FeSi₂ (Fmmm, orthorhombic)
functional: LDA
calculated Eg: 0.00 eV
experiment: FeSi2 (Cmce): band gap = 0.88 eV (thermal gap extrapolated to 0 K, intrinsic resistivity)

ZnSiPAs (I2₁2₁2₁, orthorhombic)
functional: PET-OMAD-S+D3(BJ) (machine-learned potential)
E_f: -0.20 eV atom⁻¹

Cs₂PbCl₄Br₂ (I4/mmm, tetragonal), constrained to the Cs₂GeCl₄Br₂ lattice
functional: r2SCAN+D3(BJ)
calculated direct gap Eg,dir: 1.345 eV

Al₄PAs₂Sb (P4̄m2, tetragonal)
functional: LDA
remark: doubtful
hole effective mass (harmonic mean over directions): 0.254 m0

SrAl₂O₄ (P2₁/m, monoclinic)
functional: SevenNet-0 (machine-learned potential)
elastic Debye temperature θD: 616.3 K

ScLiO₂ (R3̄m, rhombohedral)
functional: PET-OMat-S (machine-learned potential)
remark: doubtful: the cell is unstable against strain in DFT
elastic stiffness coefficient c11: 215.6 GPa
elastic stiffness coefficient c12: 63.76 GPa
elastic stiffness coefficient c13: 36.92 GPa
elastic stiffness coefficient c33: 286.2 GPa
elastic stiffness coefficient c44: -17.09 GPa

K2BeGeTe4 (I-4), +2% biaxial strain in the (001) plane
functional: SOGGA11
orientationally averaged electronic relative permittivity εr,∞: 7.045
zero-frequency electronic refractive index (directional average): 2.654

ScIn3O6 (P-6m2)
functional: PBEsol
elastic stiffness coefficient c13: 96.89 GPa
elastic stiffness coefficient c33: 232.0 GPa
elastic stiffness coefficient c44: 59.51 GPa
Hill-averaged Poisson ratio: 0.347
polycrystalline longitudinal sound velocity: 6.175 km s⁻¹
transverse elastic wave velocity in the polycrystal: 2.988 km s⁻¹